First-principles data

1. NaAgS [Cmme]: PBEsol+D3(BJ) computed minimum direct band gap 2.283 eV
2. tetragonal CaLi2OTe [P4/mmm], constrained to the Li2CaOSe lattice: HSE12s computed minimum direct band gap 2.573 eV